First-principles data

We ran r²SCAN on CuFeO in P4/nmm (remark: metallic, and in good metals electrons carry most of the heat) and found that its Pugh ratio (K/G) is 2.87, its speed of longitudinal sound waves is 5.90 km s⁻¹, its transverse sound velocity is 2.88 km s⁻¹, its average speed of sound is 3.23 km s⁻¹, its characteristic Debye temperature Θ is 443 K and its κph,min is 1.4 W/(m K). When Sr4PCl5 in #71 is calculated with r²SCAN+rVV10, the enthalpy of formation is -2.53 eV atom⁻¹. When Na2CuF4 in #14 is calculated with HSE, the calculated minimum direct band gap is 5.43 eV. When Fr2NaMgF6 in #225 is calculated with r²SCAN, the magnetic moment is 0.10 Bohr magnetons per atom. When Rb2Y2ZrS6 in #12 is calculated with r²SCAN+rVV10, the ⟨q_Bader⟩(Rb) is 0.82 e, the ⟨q_Bader⟩(Y) is 2.02 e, the ⟨q_Bader⟩(Zr) is 2.24 e and the ⟨q_Bader⟩(S) is -1.32 e. When SrCaZn2As3 in #12 is calculated with r²SCAN, the hole effective mass along the b axis is 0.20 m_e, the m* of holes at 13° from the normal to (001) is 0.61 m_e and the hole effective mass mh* at 13° from [100] is 4.0 m_e. When Na2LaCeF8 in #119 is calculated with r²SCAN+U, the magnetic moment is 0.08 Bohr magnetons per atom. When La2IrAgZn4 in #38 is calculated with r²SCAN, the lanthanum 5d density of states at the Fermi energy per eV per lanthanum atom is 0.82, the lanthanum 4f density of states at the Fermi energy per eV per lanthanum atom is 0.12, the iridium 5d density of states at the Fermi energy per eV per iridium atom is 0.41, the silver 4d density of states at the Fermi energy per eV per silver atom is 0.037 and the zinc 3d density of states at the Fermi energy per eV per zinc atom is 0.009.